{"formula": "CsAs", "sg": "P6̄2m, No. 189", "xc": "r²SCAN+rVV10", "E_form [eV/atom]": -0.60}
{"formula": "NiMnTeS", "sg": "R3m, No. 160", "xc": "r²SCAN+rVV10", "E_form [eV/atom]": -0.53}
{"formula": "CsRb₆KO", "sg": "P1, No. 1", "xc": "r2SCAN meta-GGA", "E_form [eV/atom]": -0.36}
{"formula": "La8PdPt5", "sg": "I-4", "xc": "r2SCAN meta-GGA", "E_form [eV/atom]": -1.05}
{"formula": "Cs₂KCr₂Br₇", "sg": "I4/mmm, No. 139", "xc": "r²SCAN+U+rVV10", "E_form [eV/atom]": -1.50}
{"formula": "C₁₄H₁₄Cl₂CuN₂O", "sg": "P2₁, No. 4", "xc": "r²SCAN+rVV10", "E_form [eV/atom]": -0.21}
{"formula": "Ni₄Cu₃Zn₂", "sg": "C2/m, No. 12", "xc": "r2SCAN meta-GGA", "E_form [eV/atom]": -0.08}
{"formula": "TaPtGa", "sg": "P63/mmc", "xc": "r2SCAN meta-GGA", "E_form [eV/atom]": -0.56}